DFT results

Within HSE06 hybrid DFT, Sn$_3$CGe$_2$ in #119 is found to have a compression modulus of 72 GPa.
Nb$_2$Hf in #65 (on the lattice of TaNb2) was studied in LDA (VWN), where its density of electronic states g(E) within roughly 0.2 eV on either side of the Fermi level equals 1.412 states/eV per atom.
RuNbWTa in #216 was studied in DFT (PBEsol), where its calculated energy gap equals 0.00 eV.
Within DFT-LDA, VMn3Sn2C2 in P3m1 (on the lattice of VMn3Ga2C2) (remark: doubtful) is found to have a density of electronic states g(E) within roughly 0.2 eV on either side of the Fermi level of 0.667 states/eV per atom, a spin polarization near E$_F$ of -19.07 % and a largest atomic spin magnetic moment of 1.627 Bohr magnetons.